DFT results

Pr$_2$OCl$_3$ in C2/m was studied in r2SCAN+rVV10 shifted to the HSE06 gap (remark: 4f levels left out), where its direct contribution to the absorption coefficient at 589 nm equals 14 per μm.